First-principles data

- quartz (silica) [P3<sub>2</sub>21, No. 154], phosphorus-tin pair (PSi–SnSi), charge 0, spin 1/2, about C1 symmetry, nucleus: P with 4 O at 1.49 to 1.55 Å, part of the defect, 3.19 Å from the atom with the most spin: PBEsol on HSE06 geometries net spin on the atom (in its Voronoi cell) 0.008 electrons
- monoclinic hafnium oxide, sulfur-vacancy pair (SO–VO), charge +1, spin 1/2, on the O site with 3 Hf at a mean 2.08 Å and the O site with 3 Hf at a mean 2.08 Å, about C1 symmetry, nucleus: Hf with 5 O at 2.07 to 2.16 Å and 1 S at 2.37 Å, 3.56 Å from the atom with the most spin: DD-PBE0 on HSE06 geometries net spin on the atom (in its Voronoi cell) 0.123 electrons
- wurtzite aluminum nitride [P6<sub>3</sub>mc, No. 186], substitutional nickel on the aluminum site (NiAl), charge +1, spin 1, about C3v symmetry, nucleus: Al with 4 N at 1.88 to 1.90 Å, 3.14 Å from the atom with the most spin, mean of 6 alike: HSE06 (remark: may be spin-contaminated) net spin on the atom (in its Voronoi cell) 0.008 electrons, net p spin on the atom (in its PAW sphere) 0.002 electrons, net d spin on the atom (in its PAW sphere) 0.003 electrons
- hexagonal lanthanum oxide, zirconium-vacancy pair (ZrLa–VO), charge 0, spin 1/2, on the O site with 4 La at a mean 2.39 Å, about Cs symmetry, nucleus: La with 7 O at 2.36 to 2.69 Å, 5.85 Å from the atom with the most spin: r²SCAN on HSE06 geometries (remark: this charge is never the stable one) net spin on the atom (in its Voronoi cell) 0.013 electrons
- diamond-cubic germanium [Fd-3m, No. 227], aluminum-sulfur pair (AlGe–SGe), at the measured lattice, charge 0, spin 1/2, about C3v symmetry, nucleus: Ge with 4 Ge at 2.45 Å, 6.1 Å from the atom with the most spin, mean of 6 alike: DD-PBE0 on HSE06 geometries (remark: the cell is far too small for this state; sensitive to the k-mesh) net spin on the atom (in its Voronoi cell) 0.012 electrons
- ordered Hf<sub>0.5</sub>Zr<sub>0.5</sub>O<sub>2</sub> [Pc, No. 7], substitutional manganese on the hafnium site (MnHf), polar orthorhombic phase, Hf and Zr in alternate (001) planes, charge -2, spin 5/2, about C1 symmetry, nucleus: Mn with 6 O at 2.09 to 2.34 Å, part of the defect and with the most spin: DD-PBE0 on HSE06 geometries net spin on the atom (in its Voronoi cell) 4.652 electrons
- cubic gallium arsenide, substitutional titanium on the gallium site (TiGa), charge 0, spin 1/2, about D2d symmetry, nucleus: Ga with 4 As at 2.45 to 2.46 Å, 4.01 Å from the atom with the most spin, mean of 4 alike: r²SCAN on HSE06 geometries net spin on the atom (in its Voronoi cell) -0.002 electrons
- zircon-type hafnium silicate, phosphorus-vacancy pair (PSi–VHf), charge 0, spin 1/2, about C1 symmetry, nucleus: P with 4 O at 1.50 to 1.56 Å, part of the defect, 4.4 Å from the atom with the most spin: r²SCAN on HSE06 geometries (remark: this charge is never the stable one) net spin on the atom (in its Voronoi cell) 0.000 electrons